DFT results

compound & system & theory & remark & d$_{min}$(Ir–Ir) [Å] & max. Ir-Ir bond distance [Å] & d(Ir–O_ads) [Å] \\
\hline
adsorbate-free Ir(111) & surface Ir atom (bonded to 9 Ir, and to O of the adsorbate; level with the adsorbate-free surface's top heavy atom) beside intact adsorbed H2O2, adsorbate coverage of 0.98 per nm² & r²SCAN+rVV10 & at best metastable, as a reacted form is lower & 2.69 & 2.74 & 2.22 \\